DFT results

trigonal PbGeP$_2$ in P3m1 / PET-OMat-S+D3(BJ) (machine-learned potential) (remark: without LO-TO splitting) / maximum zone-center phonon frequency (no LO-TO splitting) 403 cm⁻¹